Simulation summary

Task: estimate the rev-vdW-DF2 result for a vacancy of Mo beside an adatom of H in free-standing monolayer 2H-MoS2 (remark: not checked against measurements).
Answer: formation energy when neutral (from H2 gas and bcc Mo) 6.55 eV

Q: What does rev-vdW-DF2 give for Al adatom on freestanding monolayer 1T-ZrSe2 (remark: depends on the cell's size; not checked against measurements)?
A: The formation energy when neutral (from fcc Al) is 0.62 eV.

Q: What does rev-vdW-DF2 give for Ge substituting for Sn in free-standing monolayer 1T-SnS2 (remark: a lower bound, as the guest's own compounds aren't counted; not checked against measurements)?
A: The formation energy when neutral (Sn-rich, with Ge from diamond-structure Ge) is 0.71 eV and the formation energy when neutral (S-rich, with Ge from diamond-structure Ge) is -0.40 eV.

Task: estimate the HSE06 result for W-substitutional Sn in freestanding ML 2H-WS2 (remark: a lower bound, as the guest's own compounds aren't counted; not checked against measurements).
Answer: formation energy when neutral (W-rich, with Sn from α-Sn) 5.74 eV and formation energy when neutral (S-rich, with Sn from α-Sn) 3.00 eV

Task: estimate the rev-vdW-DF2 result for tantalum substituting for tungsten next to one hydrogen adatom in free-standing monolayer 2H-WSe2 (remark: the same atoms are lower as another defect; not checked against measurements).
Answer: formation energy when neutral (from bcc Ta, H2 gas and bcc W) 0.01 eV

Task: estimate the HSE06 result for S adatom (on Se face) on free-standing Janus 2H-WSSe monolayer (remark: the same atoms are lower as another defect; not checked against measurements).
Answer: formation energy when neutral (from α-S) 1.52 eV

Q: What does rev-vdW-DF2 give for Na_ad on free-standing ML phosphorene (remark: depends on the cell's size; not checked against measurements)?
A: The formation energy when neutral (from bcc Na) is -0.50 eV.

Q: What does rev-vdW-DF2 give for a vacant S site in a free-standing single puckered layer of SnS (remark: not checked against measurements)?
A: The formation energy when neutral (from α-S) is 2.02 eV, the formation energy when neutral (Sn-rich) is 1.19 eV and the formation energy when neutral (S-rich) is 2.02 eV.

Task: estimate the r2SCAN+rVV10 result for carbon interstitial embedded in the layer of an unsupported 1T-HfS2 monolayer (remark: the same atoms are lower as another defect; not checked against measurements).
Answer: formation energy when neutral (from graphite) 4.19 eV

Task: estimate the r2SCAN+rVV10 result for Pd substituting for Pt in free-standing monolayer 1T-PtSe2 (remark: a lower bound, as the guest's own compounds aren't counted; not checked against measurements).
Answer: formation energy when neutral (Pt-rich, with Pd from fcc Pd) 0.47 eV and formation energy when neutral (Se-rich, with Pd from fcc Pd) -0.59 eV

Task: estimate the rev-vdW-DF2 result for Zn-doped puckered GeSe monolayer, Zn on the Ge sublattice, free-standing (remark: a lower bound, as the guest's own compounds aren't counted; not checked against measurements).
Answer: formation energy when neutral (Ge-rich, with Zn from hcp Zn) -0.34 eV and formation energy when neutral (Se-rich, with Zn from hcp Zn) -0.64 eV

Q: What does rev-vdW-DF2 give for Si substitutional at the In site of freestanding single-layer InSe (remark: depends on the cell's size; not checked against measurements)?
A: The formation energy when neutral (from diamond-structure Si and solid In) is 1.23 eV.

Q: What does r2SCAN+rVV10 give for N substituting for Se in free-standing monolayer 1T-HfSe2 (remark: depends on the cell's size; not checked against measurements)?
A: The formation energy when neutral (from N2 gas and solid Se) is 0.54 eV.

Q: What does r2SCAN+rVV10 give for Sb adsorbed on free-standing single-layer h-BN (remark: not checked against measurements)?
A: The formation energy when neutral (from solid Sb) is 2.62 eV.

Q: What does r2SCAN+rVV10 give for a vacancy of Se in free-standing monolayer MoSSe (Janus 2H) (remark: not checked against measurements)?
A: The formation energy when neutral (from solid Se) is 2.56 eV.

Task: estimate the rev-vdW-DF2 result for H adatom on a freestanding MoSi2N4 monolayer (remark: depends on the cell's size; not checked against measurements).
Answer: formation energy when neutral (from H2 gas) 1.61 eV

Q: What does HSE06 give for a vacancy on the Mo sublattice paired with a neighbouring H adatom in free-standing monolayer 2H-MoSe2 (remark: a lower bound, as the guest's own compounds aren't counted; not checked against measurements)?
A: The formation energy when neutral (Mo-rich, with H from H2 gas) is 6.24 eV and the formation energy when neutral (Se-rich, with H from H2 gas) is 3.93 eV.

Task: estimate the r2SCAN+rVV10 result for an adatom of Si on free-standing monolayer 2H-MoTe2 (remark: the same atoms are lower as another defect; not checked against measurements).
Answer: formation energy when neutral (from diamond-structure Si) 3.41 eV

Task: estimate the rev-vdW-DF2 result for H substitutional at the S site of freestanding single-layer GaS (remark: not checked against measurements).
Answer: formation energy when neutral (from H2 gas and α-S) 3.10 eV

Q: What does r2SCAN+rVV10 give for In on Ga's site in free-standing monolayer GaSe (remark: a lower bound, as the guest's own compounds aren't counted; not checked against measurements)?
A: The formation energy when neutral (Ga-rich, with In from solid In) is 0.18 eV and the formation energy when neutral (Se-rich, with In from solid In) is -1.08 eV.

Q: What does HSE06 give for atomic chlorine adsorbed on a freestanding buckled honeycomb monolayer of antimony (remark: not checked against measurements)?
A: The formation energy when neutral (from Cl2 gas) is -0.46 eV.

Task: estimate the rev-vdW-DF2 result for Rh substituting for Pt in free-standing monolayer 1T-PtS2 (remark: not checked against measurements).
Answer: formation energy when neutral (from fcc Rh and fcc Pt) 0.63 eV

Q: What does HSE06 give for O substitutional at the Te site of freestanding single-layer GaTe (remark: a lower bound, as the guest's own compounds aren't counted; not checked against measurements)?
A: The formation energy when neutral (Ga-rich, with O from O2 gas) is -2.03 eV and the formation energy when neutral (Te-rich, with O from O2 gas) is -1.09 eV.

Task: estimate the HSE06 result for an adsorbed Cl adatom on a free-standing single puckered layer of SnSe (remark: not checked against measurements).
Answer: formation energy when neutral (from Cl2 gas) -0.76 eV